Q: What does r2SCAN+rVV10 give for an α-In2Se3-type monolayer of AlInSSe2 (Se-Al-S-In-Se from the bottom) (the polar form is the one with its fourfold metal below, uniform polarization reversal at fixed lattice, starting with the fourfold metal below and sixfold above, s is the path length over all atoms) (remark: not checked against measurements)?
A: The height of the middle anion above the metals' mean at s = 0.33 Å is 0.25 Å, the height of the middle anion above the metals' mean at s = 0.66 Å is 0.23 Å, the height of the middle anion above the metals' mean at s = 0.99 Å is 0.19 Å, the height of the middle anion above the metals' mean at s = 1.33 Å is 0.14 Å, the height of the middle anion above the metals' mean at s = 1.75 Å is 0.05 Å and the height of the middle anion above the metals' mean at s = 2.1 Å is -0.03 Å.